Computed values

the [GeF4]²⁻ anion in water (seesaw, singlet) was studied in ωB97M-V/SMD//B3LYP-D4 with no outer waters, where its smallest Ge–F Wiberg bond index (WBI) equals 0.37 and its largest Wiberg index of any bond between germanium and fluorine equals 0.54.